Calculated properties

PBEsol on HSE06 geometries run on wurtzite OZn (P63mc), Zn-site Ag complexed with a vacancy on the Zn sublattice, q = 0, S = 1/2, approximate Cs symmetry (remark: not a gapped ground state in this method) finished: net spin on all the Ag atoms = 0.00 electrons, net spin on all the O atoms = 0.88 electrons, net spin on all the Zn atoms = 0.13 electrons